Computed values

tetragonal Pd5Ag2S in #107 by PET-OMat-S (machine-learned potential) -> average volume per atom 16.4 Å^3/atom
Y6As2SbBi3 in C2/m, at 1 GPa by PET-MAD-S 1.6 (machine-learned potential) -> average volume per atom 28.3 Å^3/atom
FeCo5Al4 in P4/mmm, at 10 GPa by PET-OMat-S (machine-learned potential) -> average volume per atom 11.0 Å^3/atom
orthorhombic Fe7Pt in #47 by HSE06 -> polycrystalline longitudinal elastic wave velocity vl 4.562 km s⁻¹, polycrystalline shear wave velocity 1.819 km s⁻¹, elastic Debye temperature θD 261.7 K
tetragonal Ag2CuAu2 in #107 by HSE06 -> average volume per atom 16.5 Å^3/atom
USn in I41/amd by r2SCAN (remark: doubtful: the cell isn't fully relaxed) -> magnetic moment per atom 1.48 μ_B/atom
LaNiGa3 in I4mm, +1.5% uniaxial strain along [001] by PBEsol -> average volume per atom 18.3 Å^3/atom
tetragonal K2SnBrI3 in #107 by PBEsol -> average volume per atom 45.9 Å^3/atom
tetragonal CoSnF6 in #87, alternating spin-up and spin-down (110) planes by GW (G₀W₀@HSE06) (remark: doubtful: the cells may differ in a second way, such as a distortion that only some of them made, so their differences needn't come from the stated change) -> theoretical energy band gap 5.61 eV
PtSeTe, two-dimensional structure by LDA (remark: doubtful) -> near-Fermi-level density of states (DOS, window half-width ≈ 0.2 eV) 0.487 states/eV per atom
monoclinic Pb4Bi4Se5Te5 in #6, (001) biaxial strain, ε = +2.4% by r2SCAN+rVV10 -> theoretical energy band gap 0.68 eV
cubic Pd7Pb in #225 by mBEEF -> near-Fermi-level density of states (DOS, window half-width ≈ 0.2 eV) 1.187 states/eV per atom